Task: estimate the DFT (PBEsol) result for substitutional La on the B site in boron nitride (space group F-43m) (net charge +2 e) (remark: from a small supercell, whose images affect the defect strongly).
Answer: on-site force constant of La (softest direction) 30.5 eV/Å², on-site force constant of La (intermediate direction) 30.5 eV/Å² and on-site force constant of La (stiffest direction) 62.0 eV/Å²